| Compound | Space group | Functional | Total magnetic moment per atom [μB per atom] |
|---|---|---|---|
| ZrSeS | P3m1 | DFT-r2SCAN | 0.00 |
| CaLa2MnO6 | P21/c, No. 14 | DFT-PBE | 0.00 |
| CsTlWO4 | Pnma, No. 62 | HSEsol | 0.00 |
| K2ReCl4F2 | I4/mmm, No. 139 | DFT-r2SCAN | 0.00 |
| Mn2SbO6 | P42/mnm, No. 136 | r2SCAN+U | 0.78 |
| LiMgF3 | Im-3, No. 204 | DFT-r2SCAN | 0.00 |
| calcium magnesium metasilicate diopside | - | DFT-r2SCAN | 0.00 |
| Li2Te | P4/nmm | DFT-PBE | 0.00 |
| α-potassium borohydride | F-43m, No. 216 | DFT-PBE | 0.00 |
| palladium(II) fluoride | Pbcn, No. 60 | DFT-r2SCAN | 0.00 |
| BaFe2Se2S2 | Cm, No. 8 | DFT-r2SCAN | 0.00 |
| CsK2Zn3As3 | P-62m, No. 189 | HSEsol | 0.00 |
| Cs2Li2TiS4 | C222, No. 21 | r2SCANh | 0.00 |
| Co2AlSi2 | Cmcm, No. 63 | DFT-r2SCAN | 0.00 |
| H3Br4O2Cl | P1, No. 1 | HSE06+D3 | 0.00 |
| NiC6Bi2 | R-3m, No. 166 | r2SCAN+rVV10 | 0.00 |